quartz (SiO2) (P3_221), defect pair of a C atom occupying a Si lattice site and a Na interstitial, charge +1, atom: Na with 6 O at 2.18 to 2.49 Å and 1 C at 2.72 Å, part of the defect
functional: HSE06 ΔSCF on r2SCAN geometries
remark: such values missed their lab check, which had only other elements
ΔEB(Na 1s) relative to Na_i (q = +1): -0.16 eV